PBEsol run on Co2Ni2VGe (P3m1), P = 5 GPa finished: density of states within about 0.2 eV of the Fermi level = 0.967 states/eV per atom